Calculations on Ba2YInSe5 (Cmc2_1) (+4.5% biaxial strain in the (001) plane) with PET-OMat-S (machine-learned potential) yield an energy relative to the unstrained cell of 19.69 meV/atom and a mean in-plane stress, positive in tension of 2.183 GPa.
Calculations on zinc telluride (F-43m) (-1.6% uniaxial strain along [001]) with DFT-PBE yield an energy relative to the unstrained cell of 0.991 meV/atom and a uniaxial stress, positive in tension of -0.611 GPa.
With CHGNet 0.3.0 (machine-learned potential), we obtain for Cr6Cu2CN (Fm-3m) (+2.4% biaxial strain in the (111) plane) an energy relative to the unstrained cell of 7.761 meV/atom and a mean in-plane stress, positive in tension of 4.430 GPa.
Calculations on α-lithium oxide (+2.4% biaxial strain in the (001) plane) with DFT-PBEsol yield an energy relative to the unstrained cell of 6.226 meV/atom and a mean in-plane stress, positive in tension of 4.998 GPa.
With MACE-MPA-0+D3(BJ) (machine-learned potential), we obtain for Sn4S7Se (R3m) (+2.4% biaxial strain in the (0001) plane) an energy relative to the unstrained cell of 8.121 meV/atom and a mean in-plane stress, positive in tension of 2.206 GPa.
With MEAM (force field), we obtain for Co6Pd (C2/m) (+2.4% biaxial strain in the (001) plane, other dimensions held) an energy relative to the unstrained cell of 20.96 meV/atom and a mean in-plane stress, positive in tension of 11.20 GPa.
Calculations on Li13Sn5 (P-3m1) (-1.6% uniaxial strain along [1-100]) with PET-OMAD-S (machine-learned potential) yield an energy relative to the unstrained cell of 0.739 meV/atom and a uniaxial stress, positive in tension of -0.855 GPa.
Calculations on Sc4InN5 (C2/m) (-1.6% uniaxial strain along [001]) with DFT-PBEsol yield an energy relative to the unstrained cell of 3.491 meV/atom and a uniaxial stress, positive in tension of -5.850 GPa.
Calculations on BeZnSeTe (Pmm2) (+1.2% biaxial strain in the (100) plane) with DFT (LDA) yield an energy relative to the unstrained cell of 1.486 meV/atom and a mean in-plane stress, positive in tension of 0.898 GPa.
Calculations on PbSb2O6 (P-31m) (+1.5% biaxial strain in the (11-20) plane) with DFT-PBE yield an energy relative to the unstrained cell of 2.819 meV/atom and a mean in-plane stress, positive in tension of 2.114 GPa.
With PET-MAD-S 1.6 (machine-learned potential), we obtain for TiWVC2 (R3m) (+2.4% biaxial strain in the (0001) plane) an energy relative to the unstrained cell of 16.53 meV/atom and a mean in-plane stress, positive in tension of 9.787 GPa.
Calculations on NaCl-type magnesium telluride (+2% uniaxial strain along [111], other dimensions held) with PBE+D3(BJ) yield an energy relative to the unstrained cell of 2.907 meV/atom and a uniaxial stress, positive in tension of 1.837 GPa.
With DFT-PBE, we obtain for wurtzite SiGe (-2.4% biaxial strain in the (0001) plane, other dimensions held) an energy relative to the unstrained cell of 16.40 meV/atom and a mean in-plane stress, positive in tension of -5.240 GPa.
Calculations on orthorhombic Ag3Sn (+1.2% biaxial strain in the (001) plane) with DFT-PBEsol (remark: doubtful) yield an energy relative to the unstrained cell of 2.083 meV/atom.
With PET-OMat-S (machine-learned potential), we obtain for HfTi6N7 (I4/mmm) (-2% biaxial strain in the (001) plane) an energy relative to the unstrained cell of 16.04 meV/atom and a mean in-plane stress, positive in tension of -13.56 GPa.
With CHGNet 0.3.0 (machine-learned potential), we obtain for NiZn5O6 (P3m1) (-2% biaxial strain in the (0001) plane) an energy relative to the unstrained cell of 5.031 meV/atom and a mean in-plane stress, positive in tension of -3.253 GPa.
Calculations on Si8C3Ge5 (Cm) (+2.4% biaxial strain in the (001) plane, other dimensions held) with DFT-PBEsol (remark: doubtful) yield an energy relative to the unstrained cell of 14.82 meV/atom.
Calculations on AlSb (F-43m) (-0.8% uniaxial strain along [110]) with DFT (r2SCAN) yield an energy relative to the unstrained cell of 0.510 meV/atom and a uniaxial stress, positive in tension of -0.697 GPa.
Calculations on Ir2GeSi (Pmn2_1) (-1% uniaxial strain along [100]) with PET-OMAD-S (machine-learned potential) yield an energy relative to the unstrained cell of 0.150 meV/atom and a uniaxial stress, positive in tension of -0.295 GPa.
Calculations on CdCuO2 (R3m) (+1% uniaxial strain along [0001]) with MACE-MPA-0 (machine-learned potential) yield an energy relative to the unstrained cell of 0.548 meV/atom and a uniaxial stress, positive in tension of 1.238 GPa.
Calculations on Ti2VMoN2 (Imm2) (+2% uniaxial strain along [010]) with PET-OMat-S (machine-learned potential) yield an energy relative to the unstrained cell of 3.701 meV/atom and a uniaxial stress, positive in tension of 4.682 GPa.
Calculations on Sn2CSiO8 (C2) (+3% biaxial strain in the (100) plane) with DFT-PBE yield an energy relative to the unstrained cell of 2.860 meV/atom and a mean in-plane stress, positive in tension of 1.300 GPa.
Calculations on Li2BiAsF12 (P-1) (+1.6% biaxial strain in the (001) plane) with DFT (r2SCAN) yield an energy relative to the unstrained cell of 0.943 meV/atom and a mean in-plane stress, positive in tension of 0.721 GPa.
With DFT (r2SCAN), we obtain for BaCaTi2O6 (P4/mmm) (+1% uniaxial strain along [110]) an energy relative to the unstrained cell of 1.011 meV/atom and a uniaxial stress, positive in tension of 2.944 GPa.